Calculated properties

ordered Sn0.5Si0.5BiTe3 [P31m, No. 157] by vdW-DF-C09 -> ΔH_mix relative to SnBiTe3 (P-31m) and SiBiTe3 (P-31m) 5.925 meV per atom